Simulation summary

With HSE06, we obtain for O vacancy near the amorphous Al₂O₃/amorphous InGa₃Zn₂O₈ interface (1.2 Å into the amorphous Al2O3 from interface 1, total charge 0, reaction: the O vacancy + H2 → 2 H on its cations) (remark: one path at one site in one model; the products have a lower arrangement; not checked against measurements) an E_TS − E_FS of 0.87 eV and a reaction energy ΔE_r (E_FS − E_IS) of -0.36 eV.